First-principles data

In the lab, Pt3Si (phase not stated) shows a formation enthalpy of -0.546 eV/atom (298 K). With MACE-MPA-0 (machine-learned potential), we obtain for Pt3Si (space group Pm-3m) a formation energy of -0.34 eV/atom.
With DFT (LDA), we obtain for Sn6SiGe3 (space group Imm2) (at 2 GPa) a density of states within about 0.2 eV of the Fermi level of 0.104 states/eV per atom.
Calculations on NbIrPb (space group F-43m, no. 216) with PET-OMat-S (machine-learned potential) yield a bulk modulus of 159 GPa.
Calculations on HfAlPd6 (space group P4/mmm) with DFT (PBEsol) yield a formation energy of -0.78 eV/atom.